| Formula | Symmetry | Theory | Result |
|---|---|---|---|
| Ca3PtZn3 | C2/m | r2SCAN | mean Bader basin volume V_Bader of Ca 15.8 Å³; mean Bader basin volume V_Bader of Pt 31.3 Å³; mean Bader basin volume V_Bader of Zn 28.6 Å³ |
| thallium copper manganese chloride Tl3CuMn2Cl8 | P-3m1 | r2SCAN+U+rVV10 | mean Bader basin volume V_Bader of Tl 31.7 Å³; mean Bader basin volume V_Bader of Cu 12.0 Å³; mean Bader basin volume V_Bader of Mn 13.6 Å³; mean Bader basin volume V_Bader of Cl 30.2 Å³ |
| Ba2OS | R-3m | r2SCAN+rVV10 | mean Bader basin volume V_Bader of Ba 26.1 Å³; mean Bader basin volume V_Bader of O 19.2 Å³; mean Bader basin volume V_Bader of S 33.3 Å³ |
| magnesium manganese oxide MgMnO2 | Fd-3m | r2SCAN+U | mean Bader basin volume V_Bader of Mg 4.6 Å³; mean Bader basin volume V_Bader of Mn 9.4 Å³; mean Bader basin volume V_Bader of O 13.3 Å³ |
| cesium beryllium fluoride CsBeF3 | Pnma | r2SCAN | mean Bader basin volume V_Bader of Cs 36.4 Å³; mean Bader basin volume V_Bader of Be 1.3 Å³; mean Bader basin volume V_Bader of F 16.8 Å³ |
| barium yttrium gold germanide BaYAu2Ge2 | P-3m1 | r2SCAN | mean Bader basin volume V_Bader of Ba 28.0 Å³; mean Bader basin volume V_Bader of Y 15.0 Å³; mean Bader basin volume V_Bader of Au 27.5 Å³; mean Bader basin volume V_Bader of Ge 24.0 Å³ |
| Sc-Mg-Ru-Cu compound ScMgRuCu | F-43m | r2SCAN | mean Bader basin volume V_Bader of Sc 10.5 Å³; mean Bader basin volume V_Bader of Mg 5.5 Å³; mean Bader basin volume V_Bader of Ru 27.3 Å³; mean Bader basin volume V_Bader of Cu 19.5 Å³ |
| Mg6In5Al | Immm | r2SCAN | mean Bader basin volume V_Bader of Mg 7.9 Å³; mean Bader basin volume V_Bader of In 37.0 Å³; mean Bader basin volume V_Bader of Al 31.8 Å³ |
| bismuth tin telluride Bi2Sn2Te5 | P-3m1 | r2SCAN+rVV10 | mean Bader basin volume V_Bader of Bi 27.7 Å³; mean Bader basin volume V_Bader of Sn 27.2 Å³; mean Bader basin volume V_Bader of Te 39.0 Å³ |
| Hf-Ti-Pd-Zn compound HfTiPd4Zn2 | P4/mmm | r2SCAN | mean Bader basin volume V_Bader of Hf 12.7 Å³; mean Bader basin volume V_Bader of Ti 9.8 Å³; mean Bader basin volume V_Bader of Pd 18.8 Å³; mean Bader basin volume V_Bader of Zn 12.6 Å³ |
| lanthanum manganese nitride LaMnN2 | P1 | r2SCAN | mean Bader basin volume V_Bader of La 20.0 Å³; mean Bader basin volume V_Bader of Mn 10.7 Å³; mean Bader basin volume V_Bader of N 14.4 Å³ |
| Ca-Pd compound Ca3Pd | Pnma | r2SCAN | mean Bader basin volume V_Bader of Ca 21.9 Å³; mean Bader basin volume V_Bader of Pd 60.2 Å³ |